Simulation summary

| Formula | Symmetry | Method | net spin moment [Bohr magnetons per atom] |
|---|---|---|---|
| Cr1 Fe6 Ge6 | P6/mmm | PBEsol | 0.9 |